DFT results

SevenNet-l3i5 (machine-learned potential) gives the CaCo2As2(101) surface [I4/mmm, tetragonal] (film thickness 7.5 Å) a surface energy per unit area of 0.75 J/m².

SevenNet-0 (machine-learned potential) gives the (11-20) surface of GeSi3C3Sn [R3m] (6.7 Å film) a surface energy per unit area of 0.81 J/m².